Computed values

At the r2SCAN level, the (11-3) CaPd3Sn2 surface in C2/m shows a work function of 4.17 eV.

According to rev-vdW-DF2, Ba2PdGa in R3m has a density of 5.04 g/cm³, an energy above competing phases of 6 meV/atom and a states at Fermi level of 1.10 per eV per atom.

According to r2SCAN, the (10-11) LiY18Cu5Si6S42 surface in R3 has a surface energy of 0.77 J/m².

At the r2SCAN level, the (0001) Nb2Cr2C3 surface in R-3m (remark: on (0001), next to Cr) shows a barrier to splitting adsorbed H2O in r2SCAN of 0.36 eV, a transition-state energy for splitting H2O in r2SCAN of -0.036 eV and an energy of H2O's fragments side by side in r2SCAN of -2.53 eV.

At the r2SCAN level, the (121) Ag2GaBSe4 surface in I-4 shows a surface energy of 0.41 J/m².

At the the study of doping limits (r2SCAN, against HSE06's band edges) level, MgCdSn2P4 in I-4 shows a p-type doping limit above the valence-band top of 0.50 eV and a n-type doping limit below the conduction-band bottom of -0.06 eV.

At the r2SCAN level, the point defect v_Zn[0] in BaPd2Zn2 in Fddd (Zn-rich) shows a formation energy of 1.20 eV.

At the PBEsol level, MnGa2 in P4/mmm shows a volume of 15.3 Å³ per atom.

At the r2SCAN level, the (100) RuSn surface in Pm-3m shows a work function of 4.30 eV.

According to r2SCAN+rVV10, Ta3Te4Se2 in C2/m has a volume of 25.4 Å³ per atom.

According to RPA, on RPBE's structures, the (0001) ZrNiAl-type YPdAl surface (sites: 1) has an adsorption energy of H in the RPA of -1.02 eV.

At the r2SCAN level, rutile GeO2 in P42/mnm shows a magnetic moment of 0.00 μB per atom.

According to r2SCAN+rVV10, ScZr in P-6m2 has a formation energy of 0.03 eV per atom.

According to r2SCANh, Ag40ScSb7S32 in Cm has a formation energy of -0.25 eV per atom.

At the r2SCAN level, ordered TbTe0.5S0.5 in P63/mmc shows a volume of 25.0 Å³ per atom.

At the r2SCAN level, Ta63SbN64 in Fm-3m shows a density of 14.96 g/cm³, an energy above competing phases of 400 meV/atom, a cohesive energy of 7.28 eV/atom and a states at Fermi level of 0.29 per eV per atom.

According to r2SCAN, ordered Mn3Ge0.5Si0.5 in P4/mmm has a density of 7.19 g/cm³, an energy above competing phases of 0 meV/atom, a cohesive energy of 3.71 eV/atom and a states at Fermi level of 0.43 per eV per atom.

According to r2SCAN, Sc36Co13In5 in C2/m (remark: the magnetic order is undecided) has a largest atomic moment of 1.31 μB, a magnetisation of 0.01 T, a size of the spin polarisation at Fermi level of 13 % and a lead of parallel spins over the best other order of 3 meV per magnetic atom.

According to r2SCAN+rVV10, the (311) fcc La surface has a surface energy of 0.95 J/m².

At the r2SCAN level, Sc5Cu2 in I4/mmm shows a shear modulus of 38 GPa and a Young's modulus of 96 GPa.

At the HSE06 level, Ag2BeSnS4 in I-4 shows a computed band gap of 2.14 eV.

According to RPBE, the (001) YAuTe2 surface in P-421m (slab: large) has an adsorption energy of O by RPBE of 0.792 eV, an adsorption energy of OOH by RPBE of 3.61 eV and an adsorption energy of O less that of OOH by RPBE of -2.82 eV.

According to r2SCAN, the (1-10) Bi16GeO19(SO3)7 surface in P1 has a surface energy of 0.45 J/m².

According to r2SCAN, the (101) Zr2Zn3Al surface in Pmm2 has a surface energy of 1.77 J/m².

According to r2SCAN, Tb4RuGa12 in Im-3m (remark: 4f moments left out) has a magnetic moment of 0.00 μB per atom.

At the r2SCAN+rVV10 level, La4InSb2 in I-42d shows a shear modulus of 28 GPa and a Young's modulus of 70 GPa.

According to r2SCAN+rVV10, C2H6N4S2 in C2/c has a depth of the self-trapped hole's level of 1.40 eV and a hole self-trapping energy of 0.321 eV.

According to r2SCAN+DMFT at 600 K with a fixed double counting, paramagnetic, η-W3Fe3N (double counting: fixed, kelvin: 600) has a paramagnet's gap by DMFT of 0.0 eV.

At the r2SCAN level, TaVC in P2/m shows a density of 10.96 g/cm³, an energy above competing phases of 34 meV/atom, a cohesive energy of 7.35 eV/atom and a states at Fermi level of 0.33 per eV per atom.

According to r2SCAN+rVV10, HgCdSbBr in Pmma has a shear modulus of 8 GPa and a Young's modulus of 21 GPa.

According to r2SCAN, against HSE06's band edges, the point defect P_Si in SiO2 in Ibam has a defect's donor level, below the conduction-band bottom of 1.88 eV, a defect's acceptor level, above the valence-band top of 5.74 eV and a defect's deepest level, from the nearer band edge of 1.88 eV.

According to r2SCAN, the (310) Hf3CS3 surface in I4132 has a work function of 4.32 eV.